{"formula": "CaSnO3", "sg": "R-3", "xc": "TPSS", "calculated smallest direct gap [eV]": 3.352}
{"formula": "Ag3In4Sb", "sg": "Pm", "xc": "PBEsol", "d_min(Sb–first shell) [angstrom]": 2.803, "longest Sb bond length in the first coordination shell [angstrom]": 3.003}
{"formula": "ZrCrSi2", "sg": "Immm", "xc": "PBE", "net magnetization [μ_B/atom]": 0.00}
{"formula": "wurtzite aluminum antimonide", "case": "+2.4% isotropic strain within the (0001) plane", "xc": "PBE", "strain energy [meV/atom]": 11.28, "direction-averaged in-plane stress σip (positive for tension) [GPa]": 2.530}
{"formula": "TiCo2Bi", "sg": "Fm-3m", "xc": "LDA", "formation enthalpy [eV/atom]": -0.04}
{"formula": "Li5AgO2S", "sg": "P4/mmm", "xc": "MACE-MPA-0 (machine-learned potential)", "formation enthalpy [eV/atom]": -1.44}
{"formula": "CdHgSSe", "sg": "P3m1", "case": "+1% biaxial strain in the (0001) plane", "xc": "Stillinger-Weber (force field)", "remark": "without LO-TO splitting", "highest Γ-point phonon frequency [cm^-1]": 353}
{"formula": "Cd4S2SeTe", "sg": "Pmm2", "case": "at 4.5 gigapascals", "xc": "rev-vdW-DF2", "V/N [Å3/atom]": 22.3}